Computed values

r2SCAN+rVV10 gives the etch step (*O)SiF3 + Cl2(g) → *OCl + SiClF3(g) (Cl2 breaking the last Si-O back bond; once the site has reacted with 1 HF) on low-quartz SiO2 (0001) surface covered with geminal silanols at 9.7 OH groups per nm² (computational cell spanning 1.44 nm² in the surface plane) a highest occupied eigenvalue of the reacted slab, referenced to the vacuum level, with no gas-phase products present of -7.73 eV, a position of the slab's lowest empty electronic level after the step and loss of any gaseous product (vacuum level set to zero) of -3.61 eV and a change in outward dipole moment per cell after the reaction step and removal of any gaseous product, relative to the surface before the step of 0.17 e Å.